Computed values

Compound, Space group, Case, Theory, Remark, Result
trigonal HfSiC2, P3m1, -2% uniaxial deformation along [0001], DFT (r2SCAN), -, "hole mass (harmonic mean over directions) 2.518 m_e; energy relative to the unstrained cell 2.921 meV/atom; uniaxial stress, positive in tension -3.360 GPa"
rhombohedral GeSi2N4, R3m, at p = 8 GPa, GFN1-xTB (tight binding), doubtful, hole mass (harmonic mean over directions) 3.037 m_e